Computed values

Formula & Case & Method & Remark & ¹⁷O C_Q [MHz] \\
\hline
amorphous In-Ga-Zn oxide (In:Ga:Zn = 2:1:3) & O atom (bonded to 2 Ga and 1 Zn at 1.84 to 1.97 Å), defect-free, quenched sample 4 & LAK on r2SCAN geometries & such values missed their lab check; a learned potential made the glass & 4.42 \\